Calculated properties

Be4Ni3Al5O16 (P-1, No. 2) was studied in HSE06, where its HSE06 Young's modulus equals 341 GPa, its modulus of elasticity in shear equals 135.5 GPa and its bulk modulus K at the HSE06 level equals 234 GPa. ZrTa2O6 (P21/c) was studied in HSE06, where its HSE06 Young's modulus equals 267 GPa, its elastic shear modulus μ at the HSE06 level equals 101 GPa and its K_0 equals 243 GPa. SrLaMnTaO6 (Pc, No. 7) was studied in HSE06, where its HSE06 Young's modulus equals 171 GPa, its elastic shear modulus μ at the HSE06 level equals 65 GPa, its bulk modulus K at the HSE06 level equals 148 GPa and its specific Young's modulus equals 24.4 GPa cm³/g. AlTaO4 (I4_1md, No. 109) was studied in HSE06, where its HSE06 Young's modulus equals 332 GPa, its elastic shear modulus μ at the HSE06 level equals 131 GPa and its K_0 equals 239 GPa. Within HSE06, MnAl2O5 (C2/c, No. 15) is found to have a HSE06 Young's modulus of 352 GPa, an elastic shear modulus μ at the HSE06 level of 141 GPa, a bulk modulus K at the HSE06 level of 235 GPa and a maximum Young's modulus E_max of 409 GPa. ZnNiO2 (I4_1/amd, No. 141) was studied in HSE06, where its HSE06 Young's modulus equals 239 GPa, its elastic shear modulus μ at the HSE06 level equals 92 GPa and its K_0 equals 200 GPa. Within HSE06, BiPaPuO6 (C2/m) is found to have a HSE06 Young's modulus of 184 GPa, an elastic shear modulus μ at the HSE06 level of 68 GPa, a bulk modulus K at the HSE06 level of 197 GPa and a characteristic acoustic impedance of 55.6 MRayl. CuNi3O4 (I4/mmm) was studied in HSE06, where its HSE06 Young's modulus equals 245 GPa, its elastic shear modulus μ at the HSE06 level equals 94 GPa and its K_0 equals 203 GPa.